Task: estimate the transition-state theory on ωB97M-V//r²SCAN+rVV10 result for the reaction Mo(CO)6 → MoC6O6* (in which the surface's Si-O bond parts) on dried amorphous SiO2 surface exposing strained Si sites (free OH density 1.4 nm⁻²) (supercell area 1.45 nm², p_gas = 10 Pa) (remark: r2SCAN+rVV10 missed its lab check on sticking probabilities; one patch of a glass that a learned potential made; the slab has a lower form; with estimated vibrations).
Answer: log10 of the rate constant of the reaction from the adsorbed state in s⁻¹ (250 °C) -2.0